Simulation summary

crystal  symmetry  system  method  remark  result
tetragonal W2N  No. 141  interstitial vanadium diffusion  DFT-r2SCAN  -  net atomic charge of V from Bader analysis, lowest-energy state 0.64 e; magnetic moment of V in the lowest-energy state 0 Bohr magnetons; relaxation volume Ω_rel of the lowest-energy state 19.7 Å3; shortest V–N interatomic distance in the most stable configuration 2.11 Å; shortest V–W interatomic distance in the most stable configuration 2.21 Å
tetragonal CuAl2  No. 140  vanadium at the copper position  DFT-r2SCAN  -  net Bader charge of vanadium -0.33 e; magnetic moment on the V atom 1.61 Bohr magnetons; Ω_rel 7.1 Å3; shortest vanadium-copper distance 2.43 Å; shortest vanadium-aluminum distance 2.59 Å
hexagonal MoP  No. 187  vanadium interstitial defect  DFT-r2SCAN  -  net Bader charge of vanadium 0.78 e; magnetic moment on the V atom 0 Bohr magnetons; Ω_rel 18.0 Å3; shortest vanadium-phosphorus distance 2.18 Å; shortest vanadium-molybdenum distance 2.34 Å
V at an Zr site in a-Zr41Si11N48  -  mean over sites  DFT-r2SCAN  a learned potential made the glass  V Bader charge 1.58 e; V Bader volume 9.8 Å3; local magnetic moment of V 1.50 Bohr magnetons; d_min(V–X), X = any neighbouring atom 1.94 Å
(101) face of alpha-cristobalite SiO2 carrying 4.9 hydroxyls per square nanometre as single silanols  -  V atom (in Cl2H2NV; bonded to N and 2 Cl, and to O of the surface) of the adsorbed product of the step O-VCl3* + NH3 → O-VCl2(NH2)* + HCl (earlier: VCl4 binds at O-H and loses Cl as HCl), coverage 0.61 per nm²  r2SCAN on r2SCAN+rVV10 geometries  the product may have lower forms; less sure, as electrons probably drifted into a level that the hole pulls down  net Bader charge of the core-ionized vanadium atom, core-hole charge included 1.68 e; V local magnetic moment (spin part, with core hole) 1.43 Bohr magnetons; core-hole-induced increase in the adsorbate's Bader electron count (overestimates CT) 0.37
hexagonal WC  No. 187  vanadium at the tungsten position  DFT-r2SCAN  -  net Bader charge of vanadium 1.45 e; magnetic moment on the V atom 0 Bohr magnetons; Ω_rel -2.2 Å3; shortest vanadium-carbon distance 2.19 Å; shortest vanadium-tungsten distance 2.81 Å
Ru2Al3  I4/mmm  V migration by the vacancy mechanism, on Al's site, paired with a vacancy of Al  DFT-r2SCAN  -  net atomic charge of V from Bader analysis, lowest-energy state 0.99 e; magnetic moment of V in the lowest-energy state 0 Bohr magnetons; relaxation volume Ω_rel of the lowest-energy state -6.0 Å3; shortest V–Ru interatomic distance in the most stable configuration 2.38 Å; shortest V–Al interatomic distance in the most stable configuration 2.71 Å
orthorhombic TiSi2  No. 70  vanadium interstitial defect  DFT-r2SCAN  -  net Bader charge of vanadium 0.49 e; magnetic moment on the V atom 0 Bohr magnetons; Ω_rel 18.9 Å3; shortest vanadium-silicon distance 2.30 Å; shortest vanadium-titanium distance 2.46 Å